Calculated properties

* α-quartz GeO2 (#152), substitutional yttrium on the germanium site (Y(Ge)), charge 0, spin 1/2, about C1 symmetry, nucleus: Y with 6 O at 2.04 to 3.05 Å, part of the defect, 2.48 Å from the atom with the most spin: PBEsol on HSE06 geometries (remark: a lower, rearranged state exists) net spin on the atom (in its Voronoi cell) -0.008 electrons
* ordered Hf0.5Zr0.5O2 (#7), complex of substitutional lanthanum on the hafnium site and substitutional yttrium on the zirconium site (La(Hf)–Y(Zr)), polar orthorhombic phase, Hf and Zr in alternate (001) planes, charge -1, spin 1/2, about C1 symmetry, nucleus: Y with 7 O at 2.16 to 2.37 Å, part of the defect, 6.97 Å from the atom with the most spin: HSE06 hybrid DFT (remark: this charge is never the stable one; the defect's images may have set the spin's place) net spin on the atom (in its Voronoi cell) 0.000 electrons
* alpha-Al2O3 (#167), substitutional technetium on the aluminum site (Tc(Al)), charge +3, spin 1/2, about C1 symmetry, nucleus: Tc with 6 O at 1.76 to 1.97 Å, part of the defect and with the most spin: PBEsol on HSE06 geometries net spin on the atom (in its Voronoi cell) 0.683 electrons
* 4H-CSi, complex of substitutional gallium on the silicon site and hydrogen at an interstitial site (Ga(Si)–H(i)), 4H polytype, charge -1, spin 1/2, on the quasi-cubic site of Si, about Cs symmetry, nucleus: Si with 4 C at 1.87 to 1.91 Å and 1 H at 1.95 Å, 1.95 Å from the atom with the most spin, mean of 2 alike: r2SCAN on HSE06 geometries (remark: this charge is never the stable one) net spin on the atom (in its Voronoi cell) 0.012 electrons
* bixbyite O3Y2, substitutional tin on the yttrium site (Sn(Y)), charge -2, spin 1/2, on the Y site with 6 O at a mean 2.28 Å, about C3 symmetry, nucleus: Sn with 3 O at 2.39 to 2.40 Å, part of the defect and with the most spin: HSE06 hybrid DFT (remark: this charge is never the stable one) net spin on the atom (in its Voronoi cell) 0.427 electrons, net s spin on the atom (in its PAW sphere) -0.007 electrons, net p spin on the atom (in its PAW sphere) 0.235 electrons, net d spin on the atom (in its PAW sphere) 0.007 electrons, net f spin on the atom (in its PAW sphere) 0.001 electrons
* hafnon (HfO4Si), complex of substitutional aluminum on the silicon site and substitutional titanium on the hafnium site (Al(Si)–Ti(Hf)), charge +1, spin 1, about C1 symmetry, nucleus: Hf with 8 O at 2.05 to 2.29 Å, 2.2 Å from the atom with the most spin: HSE06 hybrid DFT net spin on the atom (in its Voronoi cell) -0.009 electrons, net p spin on the atom (in its PAW sphere) -0.001 electrons, net d spin on the atom (in its PAW sphere) -0.009 electrons
* monoclinic O2Zr (#14), complex of substitutional gallium on the zirconium site and substitutional titanium on the zirconium site (Ga(Zr)–Ti(Zr)), charge 0, spin 1/2, about C1 symmetry, nucleus: Zr with 7 O at 2.05 to 2.23 Å, 2.15 Å from the atom with the most spin: r2SCAN on HSE06 geometries (remark: a lower, rearranged state exists) net spin on the atom (in its Voronoi cell) -0.016 electrons
* hexagonal La2O3, complex of substitutional silicon on the lanthanum site and an oxygen vacancy (Si(La)–V(O)), charge 0, spin 1/2, on the O site with 4 La at a mean 2.39 Å, about Cs symmetry, nucleus: La with 7 O at 2.33 to 2.77 Å, 3.85 Å from the atom with the most spin, mean of 2 alike: PBEsol on HSE06 geometries (remark: this charge is never the stable one) net spin on the atom (in its Voronoi cell) 0.008 electrons
* β-N4Si3, complex of substitutional hafnium on the silicon site and substitutional magnesium on the silicon site (Hf(Si)–Mg(Si)), charge -1, spin 1/2, about Cs symmetry, nucleus: Si with 4 N at 1.73 to 1.75 Å, 3.23 Å from the atom with the most spin, mean of 2 alike: r2SCAN on HSE06 geometries net spin on the atom (in its Voronoi cell) 0.000 electrons
* rutile O2Ti, substitutional tantalum on the titanium site (Ta(Ti)), charge 0, spin 1/2, about C2v symmetry, nucleus: Ti with 6 O at 1.92 to 2.00 Å, 3.56 Å from the atom with the most spin, mean of 2 alike: DD-PBE0 on HSE06 geometries (remark: the defect's images may have set the spin's place) net spin on the atom (in its Voronoi cell) 0.021 electrons
* baddeleyite-type HfO2, complex of substitutional tungsten on the hafnium site and a hafnium vacancy (W(Hf)–V(Hf)), charge -1, spin 1/2, about C1 symmetry, nucleus: Hf with 7 O at 2.05 to 2.26 Å, 3.63 Å from the atom with the most spin: DD-PBE0 on HSE06 geometries (remark: this charge is never the stable one) net spin on the atom (in its Voronoi cell) 0.000 electrons
* zinc-blende InP, substitutional gallium on the phosphorus site (Ga(P)), charge 0, spin 1, about C3v symmetry, nucleus: In with 4 P at 2.55 to 2.56 Å, 6.55 Å from the atom with the most spin, mean of 3 alike: PBEsol on HSE06 geometries (remark: the ground state is unsure) net spin on the atom (in its Voronoi cell) 0.008 electrons
* diamond cubic Si (Fd-3m), Au on Si's site next to interstitial Cr, charge 0, spin 3/2, about C3v symmetry, nucleus: Au with 4 Si at 2.32 to 2.50 Å and 1 Cr at 2.61 Å, part of the defect, 2.61 Å from the atom with the most spin: DD-PBE0 on HSE06 geometries (remark: may be spin-contaminated; sensitive to the k-mesh) net spin on the atom (in its Voronoi cell) -0.164 electrons
* zinc-blende Si0.5Ge0.5, substitutional manganese on the silicon site (Mn(Si)), an ordered alloy, charge -1, spin 2, about Cs symmetry, nucleus: Si with 4 Ge at 2.37 to 2.41 Å, 3.95 Å from the atom with the most spin, mean of 3 alike: HSE06 hybrid DFT (remark: may be spin-contaminated) net spin on the atom (in its Voronoi cell) 0.010 electrons, net s spin on the atom (in its PAW sphere) 0.003 electrons, net p spin on the atom (in its PAW sphere) 0.004 electrons
* wurtzite GaN (#186), complex of substitutional lithium on the gallium site and substitutional manganese on the gallium site (Li(Ga)–Mn(Ga)), charge 0, spin 1, about Cs symmetry, nucleus: Mn with 4 N at 1.71 to 1.84 Å, part of the defect and with the most spin: DD-PBE0 on HSE06 geometries net spin on the atom (in its Voronoi cell) 2.050 electrons
* zinc-blende GaP, complex of substitutional cadmium on the gallium site and a phosphorus vacancy (Cd(Ga)–V(P)), charge +1, spin 1/2, about Cs symmetry, nucleus: P with 4 Ga at 2.36 to 2.37 Å, 5.8 Å from the atom with the most spin, mean of 2 alike: DD-PBE0 on HSE06 geometries (remark: this charge is never the stable one) net spin on the atom (in its Voronoi cell) 0.005 electrons